With r2SCAN+rVV10, we obtain for the etch step (*Si)GeF3 + HF(g) → *SiH + GeF4(g) (HF breaking the last Ge-Si back bond) on Si(111) with a monolayer of H (one on each outermost Si atom) (1.15 nm² supercell) a change in surface-normal dipole per cell at the TS vs. the pre-reaction surface (outward positive) of -0.04 e Å, a TS Hirshfeld charge (reacting Si atom) of 0.03 e, a TS Hirshfeld charge (reacting Ge atom) of 0.59 e, a TS Hirshfeld charge (reacting F atom) of -0.18 e, a TS Hirshfeld charge (reacting H atom) of 0.02 e and an outward surface dipole change per cell from before to after the step, with any gas-phase product removed of 0.58 e Å.